Relaxed structures from a DFT study of these cases:
- an O vacancy with added NH near the interface of amorphous HfO2 on amorphous In2O3
- an O vacancy near the interface of amorphous HfO2 on amorphous In2O3

They can include metastable forms and reference structures, such as a clean host or a free molecule. Learned potentials proposed many of the starting structures, and made any amorphous part.

A periodic cell (Hf40In52O158), relaxed in r2SCAN:
250
Lattice="11 0 0 0 11 0 0 0 26.2338" pbc="T T T"
O 0.828 0.889 0.25
Hf 5.383 5.618 0.201
O 9.548 7.026 0.205
Hf 7.628 8.097 0.301
O 3.596 6.514 0.353
O 10.875 4.462 0.454
In 9.72 0.156 0.658
O 7.7 0.857 0.734
In 1.643 5.588 0.797
O 2.627 3.621 0.909
O 2.279 9.708 1.019
In 0.696 2.732 1.279
O 6.151 7.249 1.422
In 5.707 0.188 1.504
O 3.742 1.25 1.504
In 3.686 8.2 1.604
O 8.748 9.246 1.598
O 9.821 1.927 1.921
O 5.408 4.656 1.948
In 10.78 8.395 1.886
In 7.867 2.918 2.035
O 1.65 7.358 2.115
In 2.304 0.065 2.624
O 6.056 2.026 2.604
In 4.171 3.048 2.625
O 8.131 4.883 2.809
O 4.247 9.847 2.805
O 0.99 4.852 2.856
O 0.182 10.23 3.023
O 1.331 1.914 3.182
In 7.215 9.559 3.182
In 6.226 6.07 3.344
In 10.033 5.331 3.481
O 4.25 7.179 3.532
O 10.223 7.44 3.713
In 10.208 1.464 3.939
In 2.299 6.368 3.863
O 8.195 2.212 4.124
O 3.451 4.4 4.115
O 7.204 7.735 4.11
In 6.366 1.091 4.627
O 4.347 1.958 4.639
In 1.563 3.523 4.574
O 2.451 10.631 4.729
O 10.432 3.508 4.756
In 4.06 9.027 4.806
O 7.879 10.56 4.937
In 0.634 9.579 5.023
O 2.13 8.054 5.233
O 6.339 5.084 5.32
In 8.835 7.651 5.387
In 8.19 3.738 5.574
O 1.386 5.527 5.574
O 9.183 5.606 5.581
O 10.616 0.534 5.728
In 4.745 3.729 5.775
O 5.043 10.645 6.06
In 3.195 0.888 6.218
O 6.662 2.475 6.306
O 1.811 2.604 6.444
O 10.237 8.902 6.472
O 4.5 7.928 6.631
In 8.906 10.591 6.707
In 10.792 4.978 6.786
In 2.606 6.788 6.971
O 7.495 7.905 6.997
In 5.934 6.366 7.101
O 4.106 5.208 7.185
In 0.261 1.676 7.537
O 4.205 2.362 7.479
O 9.685 3.277 7.524
O 1.805 10.978 7.707
In 5.586 9.418 7.802
In 6.019 1.457 7.998
O 1.47 5.087 8.144
O 7.326 10.76 8.132
O 10.018 0.222 8.445
O 9.82 6.133 8.428
In 2.918 3.678 8.469
O 1.557 7.803 8.471
In 0.379 9.495 8.545
O 7.159 5.216 8.561
In 8.146 7.382 8.946
O 5.946 7.761 9.047
O 4.632 10.993 9.023
In 8.992 4.276 9.287
O 1.468 2.249 9.371
In 0.613 6.27 9.573
O 9.601 8.859 9.634
In 2.633 0.438 9.661
O 6.554 2.284 9.808
In 8.554 10.802 10.048
O 4.026 4.291 10.087
In 6.057 4.346 10.149
O 10.657 4.604 10.531
O 1.279 10.066 10.514
O 6.578 10.017 10.913
In 5.487 0.826 10.967
O 9.689 1.43 11.145
O 7.96 7.296 11.09
In 5.693 8.004 11.117
In 0.436 2.769 11.162
O 7.952 4.237 11.237
O 3.6 7.44 11.227
O 3.524 1.171 11.442
O 0.623 7.085 11.469
O 5.795 5.876 11.646
In 9.765 8.193 11.71
In 2.038 8.639 11.813
In 3.725 5.424 11.879
O 1.957 4.255 12.023
O 8.892 10.052 12.126
In 8.328 2.563 12.431
O 6.742 1.207 12.566
In 7.711 5.868 12.633
In 0.248 5.38 12.8
In 10.467 0.124 12.9
O 1.055 1.532 12.906
In 3.022 2.474 13.049
O 10.283 3.57 13.041
O 4.654 3.716 13.05
O 5.811 8.622 13.201
In 7.11 10.239 13.198
O 9.571 6.739 13.323
O 0.156 9.12 13.255
O 3.1 9.1 13.547
O 9.232 1.472 14.093
O 4.005 6.097 14.114
O 7.328 3.569 14.185
O 6.776 6.129 14.474
O 3.6 1.116 14.625
O 1.611 3.802 14.595
O 0.851 6.419 14.592
In 2.165 10.528 14.643
Hf 0.113 2.55 14.708
Hf 5.507 4.409 14.7
Hf 4.503 8.081 14.663
O 8.585 8.952 14.914
Hf 10.424 7.927 14.95
O 6.866 0.297 15.156
O 0.383 0.445 15.166
Hf 2.456 5.537 15.461
Hf 7.951 2.226 15.61
O 1.085 8.87 15.718
O 9.723 3.566 15.785
O 3.772 3.948 15.837
O 6.013 8.413 15.953
Hf 4.92 0.64 16.12
O 3.713 9.83 16.094
O 5.936 2.6 16.227
O 9.312 6.506 16.245
O 3.269 7.246 16.233
Hf 7.217 6.908 16.331
Hf 8.022 10.073 16.498
O 5.795 5.433 16.604
O 9.037 0.858 16.714
O 0.966 2.215 16.786
O 10.041 9.581 17.059
Hf 10.982 0.464 17.233
Hf 2.272 8.64 17.227
Hf 2.693 3.108 17.339
Hf 9.4 4.767 17.334
O 1.884 5.034 17.403
O 8.037 3.247 17.537
O 6.176 10.739 17.488
O 3.673 1.202 17.61
O 7.804 8.403 17.785
Hf 6.242 4.047 17.918
O 0.536 7.575 18.086
O 7.641 5.674 18.222
O 1.629 10.444 18.161
O 4.42 3.47 18.494
O 10.733 4.551 18.762
O 3.822 6.332 18.833
Hf 9.876 8.622 18.858
O 2.959 7.487 18.973
O 8.362 10.374 18.997
O 10.548 1.41 19.076
Hf 6.468 9.622 19.082
Hf 1.236 6.057 19.279
Hf 2.966 0.428 19.424
O 2.125 2.58 19.366
O 5.889 7.834 19.658
O 3.199 5.461 19.814
O 4.528 10.19 19.798
O 9.127 7.1 19.874
O 6.209 4.397 20.069
Hf 0.291 3.027 20.17
Hf 7.172 6.344 20.25
O 10.498 9.857 20.296
Hf 9.165 0.596 20.352
Hf 4.267 3.587 20.493
O 7.274 1.589 20.618
O 0.612 7.458 20.7
O 3.917 1.58 20.888
O 0.559 4.909 21.048
O 6.716 9.959 21.15
O 1.961 10.721 21.114
O 8.552 5.064 21.248
O 9.626 2.491 21.279
Hf 4.841 8.434 21.538
Hf 5.733 0.738 21.722
O 5.586 6.587 21.729
Hf 7.569 3.409 21.801
Hf 9.942 6.521 21.838
Hf 0.962 9.072 21.828
O 3.248 4.417 21.932
O 7.908 7.551 21.945
O 1.145 2.429 21.956
O 5.53 2.811 22.183
O 3.007 8.043 22.213
O 9.218 0.08 22.281
O 4.266 10.626 22.609
O 10.078 8.532 22.665
Hf 2.529 1.014 22.793
Hf 8.05 9.492 22.821
Hf 1.368 4.399 23.011
O 6.637 4.734 23.159
O 0.561 6.328 23.198
Hf 10.205 1.743 23.327
O 5.925 8.672 23.305
O 6.734 0.217 23.487
O 8.226 2.602 23.455
O 0.8 0.415 23.603
Hf 4.557 4.384 23.574
Hf 6.846 6.673 23.559
O 3.073 2.73 23.798
O 9.11 6.186 23.794
O 1.258 8.857 23.882
O 10.806 3.56 23.983
O 2.674 5.191 24.309
O 4.868 6.326 24.292
Hf 2.74 7.261 24.29
O 8.277 8.609 24.599
Hf 5.016 10.212 24.607
O 3.154 0.369 24.736
Hf 10.477 7.756 24.696
O 9.302 0.911 24.938
O 3.576 8.876 25.132
Hf 7.41 1.715 25.158
O 5.037 3.821 25.438
In 9.256 4.905 25.509
Hf 1.603 10.24 25.488
O 5.465 1.052 25.585
O 7.145 6.251 25.561
O 1.181 7.083 25.613
In 3.609 2.221 25.831
O 10.719 9.421 26.013
O 7.905 3.449 26.141
O 6.163 9.502 26.124
